Simulation summary

rhombohedral La8AsSe4S3 (R-3m, #166); r2SCAN+rVV10; imaginary part of the interband dielectric function at 3 eV: 3.3; imaginary part of the interband dielectric function at 5 eV: 6.0
La2Zn3In2 (C2/m); r²SCAN; imaginary part of the interband dielectric function at 0.5 eV: 58; imaginary part of the interband dielectric function at 0.75 eV: 37; imaginary part of the interband dielectric function at 1 eV: 29; imaginary part of the interband dielectric function at 1.25 eV: 30; imaginary part of the interband dielectric function at 1.5 eV: 25; imaginary part of the interband dielectric function at 2 eV: 24
orthorhombic Sn3S (Pmm2, #25); r2SCAN+rVV10; imaginary part of the interband dielectric function at 0.5 eV: 35; imaginary part of the interband dielectric function at 0.75 eV: 48; imaginary part of the interband dielectric function at 1 eV: 23; imaginary part of the interband dielectric function at 1.25 eV: 20; imaginary part of the interband dielectric function at 1.5 eV: 21; imaginary part of the interband dielectric function at 2 eV: 19
hexagonal Zr3Cu4P2 (P-62m, #189); r²SCAN; imaginary part of the interband dielectric function at 3 eV: 14; imaginary part of the interband dielectric function at 5 eV: 10
monoclinic Cu3Si (C2/m, #12); r²SCAN; imaginary part of the interband dielectric function at 3 eV: 11; imaginary part of the interband dielectric function at 5 eV: 7.5
hexagonal Mg3Ag3Sn (P63/m, #176); r²SCAN; imaginary part of the interband dielectric function at 3 eV: 8.6; imaginary part of the interband dielectric function at 5 eV: 2.5
rhombohedral LaRhPt2Ga4 (R-3m, #166); r²SCAN; imaginary part of the interband dielectric function at 3 eV: 12; imaginary part of the interband dielectric function at 5 eV: 8.2
tetragonal LaZn9Al2 (I41/amd, #141); r²SCAN; imaginary part of the interband dielectric function at 3 eV: 18; imaginary part of the interband dielectric function at 5 eV: 4.4
orthorhombic ScIrGa2 (Cmcm, #63); r²SCAN; imaginary part of the interband dielectric function at 0.5 eV: 44; imaginary part of the interband dielectric function at 0.75 eV: 35; imaginary part of the interband dielectric function at 1 eV: 29; imaginary part of the interband dielectric function at 1.25 eV: 25; imaginary part of the interband dielectric function at 1.5 eV: 17; imaginary part of the interband dielectric function at 2 eV: 16
HfCuGaAl (Pmmm); r²SCAN; imaginary part of the interband dielectric function at 3 eV: 17; imaginary part of the interband dielectric function at 5 eV: 11
orthorhombic Ca3Ni (Cmcm, #63); r2SCAN+rVV10; imaginary part of the interband dielectric function at 3 eV: 4.3; imaginary part of the interband dielectric function at 5 eV: 1.8
tetragonal HfNbSi2P2 (P4mm, #99); r²SCAN; imaginary part of the interband dielectric function at 0.5 eV: 30; imaginary part of the interband dielectric function at 0.75 eV: 17; imaginary part of the interband dielectric function at 1 eV: 17; imaginary part of the interband dielectric function at 1.25 eV: 15; imaginary part of the interband dielectric function at 1.5 eV: 14; imaginary part of the interband dielectric function at 2 eV: 13